Computed values

We ran r²SCAN on Y₂SeO₆ (I4̄2m, no. 121) (-3% equibiaxial strain in (110)) and found that its V/N is 13 Å³ per atom.
When Ni₃Au₂CuSn₂ (Pm, no. 6) (uniaxial [100] strain of +2.4%) is calculated with optPBE-vdW, the electronic density of states near the Fermi level (within about 0.2 eV) is 0.564 states/eV per atom.
We ran r²SCAN on Y₂IrCo₃ (R3̄m, no. 166) and found that its calculated energy band gap is 0.0 eV.
We ran MS0 on Sn₂SeTe (Cm, no. 8) (uniaxial [100] strain of +1%) and found that its calculated energy band gap is 0.3 eV.